First-principles data

compound, space group, theory, remark, net spin moment [Bohr magnetons per atom]
manganese platinum phosphide (MnPtP), Pnma, DFT (r2SCAN), -, 1.33
lithium barium silicide (Li2BaSi), Pmmn, DFT-PBE, -, 0.00
titanium niobium silicide (TiNbSi), Pnma, DFT (r2SCAN), -, 0.00
MoSm2SiO8, I-4m2, DFT (r2SCAN), 4f moments left out, 0.00
Ba-Ca-Sn compound BaCaSn, Pnma, DFT (r2SCAN), -, 0.00
rubidium sodium vanadium oxide (Rb2NaVO4), P-421m, DFT (r2SCAN), -, 0.00
calcium lead lanthanum oxide (CaPbLa2O6), P21/c, DFT (r2SCAN), -, 0.00
thallium copper sulfide (TlCu2S2), I4/mmm, r²SCAN+rVV10, -, 0.00